DFT results

reaction Al(EtCp)Cl2* → AlCl2* + (EtCp)* on Al-terminated NiAl(100) by harmonic transition-state theory on RPBE//rev-vdW-DF2 (remark: an adsorbate's ring lies on the surface, and has nearly left its metal) → log10 of the forward rate constant in s⁻¹ (200 °C) 12.5, log10 of the forward rate constant in s⁻¹ (300 °C) 12.5, log10 of the forward rate constant in s⁻¹ (400 °C) 12.6
the reaction MoF6* → MoF5* + F* on Si-terminated Mo3Si(110) precovered with 7.4 Cl per nm², 1.35 nm² cell by harmonic transition-state theory on r2SCAN+rVV10//rev-vdW-DF2 (remark: the same calculation in rev-vdW-DF2 missed its lab check on clean surfaces' barriers; the layer rearranges into a higher form than its reference, and a lower one may exist; may be too fast, as any rise to the separated fragments isn't counted) → log10 of the forward rate constant in s⁻¹ (200 °C) 10.8, log10 of the forward rate constant in s⁻¹ (300 °C) 11.1, log10 of the forward rate constant in s⁻¹ (400 °C) 11.3
H loss from SiH3CH3* to give SiH2CH3* and H* on the Si-terminated (10-12) facet of TaSi2 already carrying 7.9 Br adatoms per nm², 1.53 nm² cell by harmonic transition-state theory on rev-vdW-DF2 (remark: this method missed its lab check on clean surfaces' barriers; the surface itself rearranges; an adsorbed state may be short-lived; the layer has a lower arrangement that the search missed; the layer rearranges into a higher form than its reference, and a lower one may exist; may include a further rebuilding of the surface; only an estimate, as no saddle converged) → log10 of the forward rate constant in s⁻¹ (200 °C) -1.5, log10 of the forward rate constant in s⁻¹ (300 °C) 0.7, log10 of the forward rate constant in s⁻¹ (400 °C) 2.3
chd(ads) → cyclo[CH2CHCHCHCHCH](ads) + H(ads) on F-precovered Mo(110) (10.7 F per nm²), 1.12 nm² cell, chd: 1,3-cyclohexadiene by harmonic transition-state theory on r2SCAN+rVV10//rev-vdW-DF2 (remark: the same calculation in rev-vdW-DF2 missed its lab check on clean surfaces' barriers; the layer rearranges into a higher form than its reference, and a lower one may exist; the layer has a lower arrangement that the search missed; may be too fast, as any rise to the separated fragments isn't counted) → log10 of the forward rate constant in s⁻¹ (200 °C) 11.7, log10 of the forward rate constant in s⁻¹ (300 °C) 12.0, log10 of the forward rate constant in s⁻¹ (400 °C) 12.2
reaction Cu(P(CH3)3)(acac)* → Cu(CH3C(O)CHC(CH2)O)(P(CH3)3)* + H* on Al-terminated θ-CuAl2(001) precovered with 21.9 Cu per nm², 1.83 nm² cell, acac: acetylacetonate by harmonic transition-state theory on optB88-vdW//rev-vdW-DF2 (remark: the same calculation in rev-vdW-DF2 missed its lab check on clean surfaces' barriers; the surface itself rearranges; a bond is so stretched that an adsorbate may be little more than its pieces; the layer rearranges into a lower form than its reference; an adsorbed state may be short-lived; it may split as it lands; counts from the reactant's rearranged layer; the top may be too high, as its layer is in a higher form than the reactant's; the layer is metastable; may be too fast, as any rise to the separated fragments isn't counted) → log10 of the forward rate constant in s⁻¹ (200 °C) 1.7, log10 of the forward rate constant in s⁻¹ (300 °C) 3.4, log10 of the forward rate constant in s⁻¹ (400 °C) 4.6
cleavage of SiH2Cl2* into SiHCl2* + H* on a CoSi2(111) slab terminated by Si and pre-covered by 1.3 diisopropylacetamidinate per nm², 1.49 nm² cell, iPr-amd: N,N'-diisopropylacetamidinate by harmonic transition-state theory on optB88-vdW//rev-vdW-DF2 (remark: the same calculation in rev-vdW-DF2 missed its lab check on clean surfaces' barriers) → log10 of the forward rate constant in s⁻¹ (200 °C) 3.4, log10 of the forward rate constant in s⁻¹ (300 °C) 5.0, log10 of the forward rate constant in s⁻¹ (400 °C) 6.0, log10 of the backward rate constant in s⁻¹ (300 °C, per site at unit coverages) -1.9, log10 of the reaction probability per collision from the gas (300 °C, if the layer doesn't block it) -6.6
elementary step HCOOH* → COOH* + H* on EtCp-covered Ir(111) (1.9 EtCp nm⁻²), 1.61 nm² cell by harmonic transition-state theory on rev-vdW-DF2 (remark: this method missed its lab check on clean surfaces' barriers) → log10 of the forward rate constant in s⁻¹ (200 °C) 5.6, log10 of the forward rate constant in s⁻¹ (300 °C) 6.5, log10 of the forward rate constant in s⁻¹ (400 °C) 7.1, log10 of the backward rate constant in s⁻¹ (300 °C, per site at unit coverages) 1.9
reaction AlH3(N(CH3)3)* → AlH3* + N(CH3)3* on Al-terminated RuAl(100) precovered with 22.3 Ru per nm², 1.07 nm² cell by harmonic transition-state theory on RPBE//rev-vdW-DF2 (remark: a bond is so stretched that an adsorbate may be little more than its pieces; the program warned about an electronic state; a pose with a barely broken bond is lower; an adsorbed state may be short-lived; it may split as it lands; the layer has a lower arrangement that the search missed; the layer is metastable; may be too fast, as any rise to the separated fragments isn't counted) → log10 of the forward rate constant in s⁻¹ (200 °C) -5.3, log10 of the forward rate constant in s⁻¹ (300 °C) -2.1, log10 of the forward rate constant in s⁻¹ (400 °C) 0.2